Calculated properties

Within DFT-r2SCAN, the (110) surface of LaYRuPd in F-43m (4.9 Å film) is found to have a work function of 2.98 eV.
Within DFT-r2SCAN, the (11-20) surface of MgIr2Zn6 in R-3m (14.6 Å film) is found to have a work function of 3.99 eV.
Within DFT-r2SCAN, a HfZr5In6(001) slab in Immm (film thickness 6.6 Å) is found to have a work function of 3.93 eV.
a EuZn2Sn2(100) slab in P4/nmm (film thickness 4.5 Å) was studied in DFT-HSE06, where its work function equals 4.14 eV.
a TaCu2(11-20) slab in P6/mmm (film thickness 10.5 Å) was studied in DFT-HSE06, where its work function equals 5.04 eV.
Within MS-PBEl, the (010) surface of Rb2WF4Cl2 in C2/m (12.3 Å film) is found to have a work function of 2.49 eV.
Within DFT-r2SCAN, the (110) surface of SrLa2 in I4/mmm (10.6 Å film) is found to have a work function of 2.60 eV.
an Al2SiSe(110) slab in I-42d (film thickness 6.0 Å) was studied in MS-PBEl, where its work function equals 4.96 eV.
a SrAl(10-10) slab in P63/mmc (film thickness 11.6 Å) was studied in DFT-PBEsol, where its work function equals 2.80 eV.
a Mg8AuAl2(001) slab in Immm (film thickness 21.4 Å) was studied in rev-vdW-DF2, where its work function equals 4.04 eV.
an AuAl8(001) slab in I4/mmm (film thickness 8.0 Å) was studied in DFT-PBEsol, where its work function equals 4.45 eV.
Within rVV10, a Sc3NiZn2(010) slab in Cmmm (film thickness 6.9 Å) is found to have a work function of 4.14 eV.
Within DFT-HSE06, a CaLaYAg(110) slab in P4mm (film thickness 12.8 Å) is found to have a work function of 2.89 eV.
The (110) surface of Au3CuIn in P21/c (8.7 Å film) was studied in DFT-HSE06, where its work function equals 4.65 eV.
Within r²SCAN+D3(BJ)-ATM, a (100) film of Ta6Nb (around 10 Å thick, {210} surface in the parent cubic setting) is found to have a work function of 4.12 eV.
A neutral vacancy on the Se sublattice (V_Se) (next to 2 Cr and 1 Nb) in a sheet of NbCr2Se6 (supercell of 27 atoms) was studied in mBEEF (remark: doubtful: the result may have an error that comes from the set-up or the analysis), where its work function equals 5.50 eV.
Within DFT-r2SCAN, a TaRh(100) slab in Pmma (film thickness 6.8 Å) is found to have a work function of 4.69 eV.
Within DFT-HSE06, a TaNi2Al5(100) slab in I4/mmm (film thickness 5.9 Å) is found to have a work function of 4.48 eV.
Within BEEF-vdW, a BaCaZnIn(110) slab in F-43m (film thickness 5.5 Å) is found to have a work function of 2.77 eV.
Within DFT-PBEsol, a MgVGe(100) slab in P4/nmm (film thickness 9.5 Å) is found to have a work function of 4.33 eV.
Within optB86b-vdW, the (110) surface of MgRuNiGa in F-43m (10.5 Å film) is found to have a work function of 4.47 eV.
Within DFT-PBEsol, a (001) film of CsBH4 (about 14 Å thick, orientation given in the ordered crystal's axes, with bromine in place of the outermost hydrogen) is found to have a work function of 2.26 eV.
a Sc3Pd2Cu(110) slab in P4/mmm (film thickness 9.2 Å) was studied in DFT-HSE06, where its work function equals 3.47 eV.
The (010) surface of UAg2Tl2Se4 in C2/m (6.3 Å film) was studied in PBEsol+SOC, where its work function equals 4.55 eV.